We ran HISS on monoclinic Co3 Ni6 Pd1(010) (P21/m, monoclinic) (7.0 Å thick film) and found that its net magnetic moment μ is 1.15 μ_B/atom. When tetragonal Co2 Pt1 Rh1 (I-4m2, tetragonal) is calculated with optB88-vdW, the net magnetic moment μ is 1.08 μ_B/atom. We ran DFT-LDA on tetragonal Ce1 Co1 Sb2(100) (P4/nmm, tetragonal) (8.6 Å thick film) and found that its net magnetic moment μ is 0.00 μ_B/atom. When cubic Ga1 Mn1 Rh2(110) (Fm-3m, cubic) (6.3 Å thick film) is calculated with GGA-PBEsol, the net magnetic moment μ is 1.02 μ_B/atom. When orthorhombic Cl1 O4 P1 U1 (Cmcm, orthorhombic) is calculated with r²SCAN, the net magnetic moment μ is 0.29 μ_B/atom. We ran r²SCAN+rVV10 on a two-dimensional (2D) nanosheet of tetragonal Cr1 O5 P1 (P4/n, tetragonal) (thickness 1 layer) and found that its net magnetic moment μ is 0.14 μ_B/atom. We ran r²SCAN+rVV10 on CoNi2Cu (R-3m) and found that its net magnetic moment μ is 0.80 μ_B/atom. When tetragonal Gd2 In1 Pd2 (P4/mbm, tetragonal) is calculated with r²SCAN, the net magnetic moment μ is 2.93 μ_B/atom. When tetragonal Co1 Pd1 Ti4(101) (P4/mmm, tetragonal) (11.4 Å thick film) is calculated with GGA-PBEsol, the net magnetic moment μ is 0.00 μ_B/atom. When tetragonal Fe2 Ge1 P1 Y1(100) (I4mm, tetragonal) (3.9 Å thick film) is calculated with DFT-LDA, the net magnetic moment μ is 0.36 μ_B/atom. When hexagonal Al1 Mn3 Nb2 (P63/mmc, hexagonal) is calculated with optB88-vdW, the net magnetic moment μ is 0.34 μ_B/atom. We ran r²SCAN on VSnSe4 (P-1) and found that its net magnetic moment μ is 0.19 μ_B/atom. We ran r²SCAN on hexagonal Al1 C1 Cr1 Zr1(11-20) (P-6m2, hexagonal) (4.6 Å thick film) and found that its net magnetic moment μ is 0.02 μ_B/atom. We ran r²SCAN on MnFe2Pt8 (C2/m) and found that its net magnetic moment μ is 1.21 μ_B/atom. When the (001) surface of GdPd2Si (Pnma) (8.3 Å film) is calculated with GGA-PBEsol, the net magnetic moment μ is 1.76 μ_B/atom. We ran MS-B86bl on tetragonal Ce1 In3 Y2 (P4/mmm, tetragonal) (remark: doubtful) and found that its net magnetic moment μ is 0.13 μ_B/atom. When tetragonal Br2 Cl4 Cs2 Mn1 (I4/mmm, tetragonal) is calculated with HSE, the net magnetic moment μ is 0.33 μ_B/atom. When a (010) surface slab of Ca2 O4 V1 (around 14 Å in thickness, indices relative to the ordered structure's axes) is calculated with HSE, the net magnetic moment μ is 0.14 μ_B/atom. When rhombohedral neodymium oxyfluoride(11-20) (3.9 Å thick film) is calculated with SOGGA, the net magnetic moment μ is 1.00 μ_B/atom. We ran GGA-PBEsol on the (10-10) surface of CoPt2Ni3 (P-3m1) (4.6 Å film) and found that its net magnetic moment μ is 0.82 μ_B/atom. When orthorhombic F5 Rb2 Ti1(010) (Immm, orthorhombic) (12.6 Å thick film) is calculated with DFT-LDA, the net magnetic moment μ is 0.12 μ_B/atom. We ran HSE on cubic Er1 Li1 Ni1 Sn1 (F-43m, cubic) and found that its net magnetic moment μ is 0.75 μ_B/atom. We ran GGA-PBEsol on a (0001) film of Co2Se3 (about 10 Å thick, with Cr for the outermost Co) and found that its net magnetic moment μ is 0.27 μ_B/atom. We ran N12 on tetragonal Ni1 Pt2(100) (I4/mmm, tetragonal) (5.4 Å thick film) and found that its net magnetic moment μ is 0.42 μ_B/atom.